We ran PBEsol on tetragonal Sc5CoGa4 in P4/mmm, #123 (-2% (001) biaxial strain) and found that its theoretical electronic band gap is 0.0 eV.

We ran MACE-MPA-0 (machine-learned potential) on trigonal RbFeO6I in P312, #149 (at 5 GPa) and found that its mean atomic volume is 15 A^3/atom.

When Hf3Zr2N5 in C2/m is calculated with LAK, the electronic density of states near the Fermi level (within about 0.2 eV) is 0.305 states/eV per atom.

When trigonal UBi2O6 in P-3m1, #164 (+1.5% (0001) biaxial strain) is calculated with r²SCAN, the mean atomic volume is 14 A^3/atom.

We ran r²SCAN-L on orthorhombic MoCuO4 in Cmmm, #65 (remark: doubtful: it includes the strain energy of another functional's geometry) and found that its formation energy per atom is -1.5 eV/atom. In the lab, MoCuO4 (P-1) shows a formation enthalpy of -225 kcal/mol (298 K).

We ran MACE-MPA-0 (machine-learned potential) on cubic Cu4As6N12O in I-43m, #217 and found that its bulk modulus B is 97 GPa.

We ran WC on monoclinic Cu5Si (pentacopper silicide) in C2/m, #12 (remark: doubtful: it includes the strain energy of another functional's geometry) and found that its formation energy per atom is -0.1 eV/atom.

When zinc-blende indium mononitride (under +6.75% shear between [110] and [001]) is calculated with r²SCAN, the strain energy per atom is 18.52 meV/atom and the shear component of the stress tensor is 5.664 GPa.

We ran MACE-MPA-0 (machine-learned potential) on tetragonal Pb3Sc2O6 in I4/mmm, #139 and found that its mean atomic volume is 16 A^3/atom.

When LaAu2GeSb in P4/nmm is calculated with r²SCAN (remark: doubtful), the c is 10.53 Å.

We ran EAM (force field) on Ti4Al3 in P6/mmm (remark: doubtful: it relaxed to a cell whose proportions differ from the given one's by over 8%) and found that its bulk modulus B is 122 GPa.

We ran PBEsol on tetragonal KLaRu2O6 in P4/mmm, #123 and found that its mean atomic volume is 12 A^3/atom.

We ran HSE06+D3(BJ) on orthorhombic VMoWReSe8 in Pmm2, #25 and found that its mean atomic volume is 18 A^3/atom.

When cubic Cd3PbTe4 in Pm-3m, #221 (in the unit cell of Hg3PbTe4) is calculated with HSE06, the theoretical electronic band gap is 0.0 eV.

We ran r²SCAN+D3(BJ) on rhombohedral GaSCl in R3m, #160 and found that its theoretical electronic band gap is 3.2 eV.

We ran r²SCAN on CsPCl6 in F-43m and found that its ν_VRH is 0.340, its longitudinal wave velocity of the polycrystalline aggregate is 1.973 km s⁻¹, its polycrystalline shear wave velocity is 0.972 km s⁻¹ and its Debye temperature derived from elastic moduli is 100.9 K.

When monoclinic Sn3TiSSe7 in Cm, #8 is calculated with r²SCAN+rVV10, the mean atomic volume is 25 A^3/atom.

When trigonal Cd3ZnSeTe3 in P3m1, #156 is calculated with r²SCAN (remark: without LO-TO splitting), the ω_max(Γ) is 191 cm-1.

We ran HISS on C4H10N2O4 in Pccn (-2% biaxial strain in the (010) plane) and found that its theoretical minimum direct band gap is 7.975 eV.

When trigonal PbWS2Se2 in P-3m1, #164 is calculated with r²SCAN+rVV10, the density is 7.535 g/cm^3, the average nearest-neighbour interatomic distance is 2.610 Å, the unit-cell parameter a is 3.596 Å, the c is 12.06 Å and the mean bond length between the Pb site and its 6 nearest neighbours is 2.636 Å.

We ran r²SCAN on cubic Co2Sn3Pb in Pn-3m, #224 (remark: doubtful) and found that its electronic density of states near the Fermi level (within about 0.4 eV) is 0.680 states/eV per atom.

We ran HISS on tetragonal Cs3MnCl5 in I4/mcm, #140 and found that its bulk modulus B is 12 GPa.

When C16H48Ge4Al2P2 in P-1 is calculated with r²SCAN+rVV10, the theoretical electronic band gap is 4.2 eV.

We ran r²SCAN on rhombohedral Rb2KCu3Bi2 in R-3m, #166 and found that its formation energy per atom is -0.1 eV/atom.